Computed values

DFT-PBEsol run on B2 TlMg, +1.5% biaxial (001) strain at constant perpendicular cell length (remark: doubtful) finished: energy relative to the unstrained cell = 2.886 meV/atom
PET-OMat-S (machine-learned potential) run on In4GaP2As3 [R3m] finished: formation energy = -0.22 eV per atom
MACE-MPA-0 (machine-learned potential) run on Sn3SiO8 [Immm], Imm2 order finished: energy relative to the Immm order = -0.001 meV/atom
DFT-PBEsol run on BiPtLu [P4/nmm, #129] finished: density = 12.73 g/cm³, mean distance to the nearest neighbour = 2.874 Å
rSCAN run on SnO2, sheet, +2% uniaxial strain in its plane, at right angles to a shortest lattice vector, other dimensions held finished: mean electron effective mass = 0.34 electron masses
PET-OMat-S (machine-learned potential) run on Ga2AgS4 [I4/mmm, #139] finished: volume = 22.3 Å³ per atom
LDA+SOC run on PtNiGe2 [Pmn21], +1% biaxial strain in the (001) plane finished: density of states within about 0.2 eV of the Fermi level = 0.333 states/eV per atom
DFT (LDA) run on perovskite RbMnF3 [Pm-3m] (remark: not the ground state) finished: largest spin moment on one atom = 4.894 μB